First-principles data

AuBiAsBr (R3m), sheet, 3 layers / PBE+D3(BJ) / density of states within about 0.2 eV of the Fermi level 0.154 states/eV per atom